formula & space group & case & theory & remark & result \\
\hline
tetragonal TiAu2Zn & P4/mmm & - & HISS & - & calculated bandgap 0.00 eV \\
tetragonal ScZr2ZnN & P4/mmm & - & r2SCAN+D3(BJ)+SOC & - & density of states within about 0.2 eV of the Fermi energy 0.426 states/eV per atom \\
rhombohedral Pb2CdSnSe4 & R3m & - & DFT-PBEsol & - & ΔEf -0.49 eV atom⁻¹ \\
TaAu5 & P4/mmm & - & DFT-PBEsol & - & ΔEf -0.07 eV atom⁻¹ \\
cubic VRhSb & F-43m & at a pressure of 7.5 GPa & DFT (LDA) & - & density of states within about 0.2 eV of the Fermi energy 0.854 states/eV per atom; average vF 1.830 10⁵ m/s; spin polarization P close to the Fermi level 95.68 %; max. atomic spin moment ms 0.995 μB \\
HgTlInSnBr4 & Cm & - & HSEsol & - & calculated bandgap 1.47 eV \\
hexagonal PdMg5 & P-62m & - & hybrid DFT (HSE06) & - & calculated bandgap 0.00 eV \\
orthorhombic SrYAgTe3 & Cmcm & using the BaYAgTe3 cell parameters & r2SCAN+SOC & - & calculated smallest valence-to-conduction band gap at the same k-point 1.233 eV \\
SrMgCuSi2 & I-4m2 & on the lattice of SrMgAuSi2 & DFT-PBEsol & - & ρλ product along [001] 23.64 10⁻¹⁶ Ω m² \\
orthorhombic Zn2Cd3Se2Te3 & Imm2 & at a pressure of 2 GPa & DFT-PBEsol & doubtful & direction-averaged optical dielectric constant 8.678; zero-frequency electronic refractive index (directional average) 2.946 \\
rhombohedral GaAlB2N4 & R3m & under biaxial strain of +0.5% in the (0001) plane & hybrid DFT (HSE06) & - & calculated smallest valence-to-conduction band gap at the same k-point 5.052 eV \\
tetragonal Ca2La4Sn2CN & I4/mmm & - & DFT (r2SCAN) & - & density 5.616 g/cm3; average nearest-neighbor distance 2.743 Å; cell length a 7.300 Å; c 9.979 Å; N–neighbour distance averaged over the 6 closest atoms 2.544 Å; C–neighbour distance averaged over the 6 closest atoms 2.560 Å \\
rhombohedral Ca2Zn3O5 & R-3m & - & rigid-ion Morse (force field) & without LO-TO splitting & top zone-centre optical mode 692 cm-1 \\
CuAlSeTe & I212121 & - & DFT-PBEsol & - & ΔEf -0.42 eV atom⁻¹ \\
tetragonal LaZnGa3 & I4mm & - & vdW-DF3-opt1 & - & ΔEf -0.55 eV atom⁻¹ \\
rhombohedral GeSc2Te4 & R-3m & under biaxial strain of +0.5% in the (0001) plane & DFT (LDA) & - & E(ε) − E(0) 0.409 meV per atom; average in-plane stress (tensile positive) 0.466 GPa \\